DFT results

Crystal	Case	Functional	Remark	E_peak (O K-edge XAS, peak 5 of 5) [eV]
amorphous In-Ga-Zn-O (In:Ga:Zn = 1:2:1)	O atom (neighbours Ga at 1.86 Å (which has 5 O), In at 2.08 Å (5 O), In at 2.08 Å (5 O)), quenched, defect-free, sample ID 2, 1 eV broadening applied, energy calibrant: measured ZnO peak	LAK with a full core hole on r2SCAN geometries	such values missed their lab check; a learned potential made the glass	546.4
low-density amorphous structure of InGaZnO4 at 4.75 grams per cubic centimetre	O atom (neighbours Ga at 1.84 Å (which has 4 O), Zn at 1.94 Å (4 O), In at 2.14 Å (5 O)), quenched, defect-free, sample ID 1, 1 eV broadening applied, energy calibrant: measured ZnO peak	r2SCAN with a full core hole	such values missed their lab check; a learned potential made the glass	546.2